We ran r2SCAN on substitutional Cl (Ni site) at the (111) twin boundary of NiSi in the MnP structure (2.63 solute atoms per nm²) and found that its smallest distance between an chlorine atom and any silicon atom is 2.31 angstrom, its smallest distance between an chlorine atom and any nickel atom is 2.32 angstrom, its q_Bader(Cl solute) is -0.83 e and its normal expansion relative to the clean grain boundary is 0.38 angstrom.
We ran r2SCAN on Cl substituting for Co at the Σ9 (221)[1-10] symmetric tilt grain boundary in fluorite CoSi2 (2.36 solute atoms per nm²) (remark: the solute changed the boundary's structure) and found that its smallest distance between an chlorine atom and any silicon atom is 2.33 angstrom, its q_Bader(Cl solute) is -0.83 e and its normal expansion relative to the clean grain boundary is 0.29 angstrom.